Calculated properties

At the r2SCAN meta-GGA level, an In atom (bonded to 5 O; 3.19 Å from the defect) at interstitial H (charge -1; as H on metal; nearest metals Zn at 1.7 Å, In at 1.8 Å, Ga at 2.9 Å, Zn at 3.0 Å and In at 3.2 Å) in amorphous-phase InGaZnO$_4$ (remark: not checked against measurements; a learned potential made the glass; usually not the lowest form at this charge; includes a lasting rearrangement of the glass; without the cell's charged background, about 0.2 eV higher per unit of positive charge; with the core hole its sign may differ) shows an initial-state In 1s binding-energy shift (relative to its element's mean in the defect-free film) of 0.58 eV and an initial-state In 1s binding-energy shift (relative to the same atom without the defect) of -0.24 eV.